| formula | symmetry | method | theoretical density [g/cc] | energy of cohesion [eV/atom] |
|---|---|---|---|---|
| As2S | Cmcm | r²SCAN+rVV10 | 3.95 | 3.10 |